Task: estimate the PBEsol result for spinel CuCo₂S₄ (at 5 GPa).
Answer: lowest zone-centre optic mode frequency (negative when imaginary) 139.8 1/cm